Computed values

HSE06 on r²SCAN geometries gives an O atom (bonded to 1 In and 2 Ga at 1.82 to 2.16 Å) in amorphous In-Ga oxide (In:Ga = 1:5) (defect-free, quenched sample 2) (remark: such values missed their lab check; a learned potential made the glass) a ¹⁷O QCC (C_Q) of 6.26 MHz.
DFT (PBEsol) predicts that P21/c ZrO₂ with 6.25% of the cations replaced by Ce (εxx = εyy = +3% referred to the polar phase's (001) plane, this phase's own lowest-energy orientation, one SQS realization, Zr₃₀Ce₂O₆₄) (remark: not checked against measurements) has a theoretical VBM–CBM gap (counting any defect levels) of 2.20 eV.